Simulation summary

Mg4Pd5Au (No. 123) by mBEEF -> DOS within ~0.2 eV of E_F 0.283 states/eV per atom
(1 1 0) Y4ScSe4 surface (No. 87), 12.3 Å slab by r2SCAN meta-GGA -> mean nearest-neighbor separation 2.766 angstrom, height difference between the highest and lowest nuclei in the film 11.26 angstrom, minimum nearest-neighbour distance 2.715 angstrom